Simulation summary

When PbInBr2Cl (Cmcm) is calculated with r²SCAN+rVV10, the EFG tensor eigenvalue V<sub>zz</sub> for Br is -11.3 ×10²¹ V/m², the EFG asymmetry parameter η at the Br site is 0.13, the magnitude of e²qQ/h at the Br site is 84.0 MHz, the maximum bromine nuclear quadrupole resonance (NQR) frequency is 42.1 MHz, the EFG tensor eigenvalue V<sub>zz</sub> for Cl is 4.44 ×10²¹ V/m² and the EFG asymmetry parameter η at the Cl site is 0.62.
When AlLa<sub>15</sub>Mg<sub>4</sub> (#123) is calculated with r²SCAN, the real part of the dielectric function at 633 nm is -14 and the imaginary permittivity ε″ at 633 nm is 25.
When La<sub>2</sub>Se<sub>4</sub>Sn (#12) is calculated with r²SCAN+rVV10, the bulk/shear modulus ratio is 2.32, the compressional wave velocity is 3.44 km/s, the transverse sound velocity is 1.80 km/s, the v<sub>m</sub> is 2.01 km/s, the Debye temperature T<sub>D</sub> is 189 K and the minimum lattice contribution to the thermal conductivity is 0.39 W/(m·K).
When Rh4SnSi3 (Pm) is calculated with r²SCAN, the volume per atom is 15.0 Å³ per atom.